Simulation summary

With RPBE on r²SCAN geometries, we obtain for vacancy-mediated migration of Ti in Ag (space group Fm3̄m) (on the Ag sublattice, in a pair with one Ag vacancy) a magnetic moment of the titanium atom in the minimum-energy configuration of 1.18 μ_B.